First-principles data

Calculations on an isolated slab of 4 cation layers cleaved from bulk rutile GeO2 (P42/mnm) along the (110) plane (2×1 surface unit cell, area 36 Å², H2O adsorbed on both sides, 5 on each) with r2SCAN on r2SCAN+rVV10 geometries (remark: not checked against measurements) yield an energy relative to the bulk rutile (P42/mnm) phase and free H2O at 0 K of -259.7 meV per cation.

Calculations on an isolated slab of 4 cation layers cleaved from bulk rutile TiO2 (P42/mnm) along the (110) plane (2×1 surface unit cell, area 38 Å², H2O adsorbed on both sides, 1 on each) with one-shot HSE06 on r2SCAN+rVV10 orbitals and geometries (remark: not checked against measurements; these methods wrongly put other TiO2 phases below rutile) yield an energy relative to the bulk rutile (P42/mnm) phase and free H2O at 0 K of 54.5 meV per cation.